Simulation summary

Calculations on monoclinic ScHf8TiN12 (scandium hafnium titanium nitride) (P2/m) with DFT-r2SCAN yield a highest magnetic moment on any atom of 0.49 Bohr magnetons, a magnetisation μ_0M of 0.00 T, a spin polarization ratio at the Fermi energy (absolute value) of 0.00 % and a magnetic energy difference ΔE = E_other − E_FM (lowest-energy other order) of -17 meV per magnetic atom.
With DFT-r2SCAN, we obtain for hexagonal V2ZnN (vanadium zinc nitride) (P6_3/mmc) a highest magnetic moment on any atom of 0.70 Bohr magnetons, a magnetisation μ_0M of 0.00 T, a spin polarization ratio at the Fermi energy (absolute value) of 0.00 % and a magnetic energy difference ΔE = E_other − E_FM (lowest-energy other order) of -19 meV per magnetic atom.
Calculations on orthorhombic Ta12Sb3Se2 (Cmmm) with DFT-r2SCAN (remark: the magnetic order is undecided) yield a highest magnetic moment on any atom of 0.44 Bohr magnetons, a magnetisation μ_0M of 0.00 T, a spin polarization ratio at the Fermi energy (absolute value) of 0.00 % and a magnetic energy difference ΔE = E_other − E_FM (lowest-energy other order) of 0.0 meV per magnetic atom.
With r²SCAN+D4, we obtain for trigonal V2BiTe3I (P3m1) a highest magnetic moment on any atom of 2.60 Bohr magnetons, a magnetisation μ_0M of 0.00 T and a magnetic energy difference ΔE = E_other − E_FM (lowest-energy other order) of -89 meV per magnetic atom.
With DFT-r2SCAN, we obtain for triclinic Ni2Ca3GeSi3O15 (P-1) a highest magnetic moment on any atom of 1.12 Bohr magnetons, a magnetisation μ_0M of 0.00 T and a magnetic energy difference ΔE = E_other − E_FM (lowest-energy other order) of -14 meV per magnetic atom.
With r²SCAN+rVV10, we obtain for α-VO5S a highest magnetic moment on any atom of 0.72 Bohr magnetons, a magnetisation μ_0M of 0.16 T and a magnetic energy difference ΔE = E_other − E_FM (lowest-energy other order) of 1 meV per magnetic atom.
With r²SCAN+rVV10, we obtain for LaNi3 (R-3m) (remark: the magnetic order is undecided) a highest magnetic moment on any atom of 0.18 Bohr magnetons, a magnetisation μ_0M of 0.06 T, a spin polarization ratio at the Fermi energy (absolute value) of 52 % and a magnetic energy difference ΔE = E_other − E_FM (lowest-energy other order) of 0.0 meV per magnetic atom.
With DFT-r2SCAN, we obtain for orthorhombic VCaO3 a highest magnetic moment on any atom of 0.82 Bohr magnetons, a magnetisation μ_0M of 0.22 T, a spin polarization ratio at the Fermi energy (absolute value) of 100 % and a magnetic energy difference ΔE = E_other − E_FM (lowest-energy other order) of 12 meV per magnetic atom.